Simulation summary

Q: What does r2SCAN meta-GGA give for GeP3 (R-3m)?
A: The states at the Fermi level per eV per atom of its element (Ge 4s) is 0.11, the states at the Fermi level per eV per atom of its element (Ge 4p) is 0.18 and the states at the Fermi level per eV per atom of its element (P 3p) is 0.13.